DFT results

HSE06 run on FLaSe2 in Cm finished: calculated direct band gap = 1.10 eV, calculated fundamental gap including spin–orbit effects = 0.87 eV
r2SCAN run on Sc3Ru3Ge2B in P-62m finished: reflectance trough wavelength = 500 nm, dip reflectivity R_dip = 47 %
r2SCAN run on FGaO4S in C2/c finished: Ga 4s electron count per atom (filled states) = 0.5, Ga 4s-band center vs. VBM (occupied states) = -8.17 eV, Ga 4p electron count per atom (filled states) = 0.8, Ga 4p-band center vs. VBM (occupied states) = -6.06 eV, S 3p electron count per atom (filled states) = 1.2, S 3p-band center vs. VBM (occupied states) = -6.31 eV
r²SCAN+U run on H3Mn2Mo2NaO10 in C2/m finished: mean Bader effective charge Q_B of Na = 0.91 e, mean Bader effective charge Q_B of Mn = 1.60 e, mean Bader effective charge Q_B of Mo = 2.74 e, mean Bader effective charge Q_B of O = -1.15 e, mean Bader effective charge Q_B of H = 0.64 e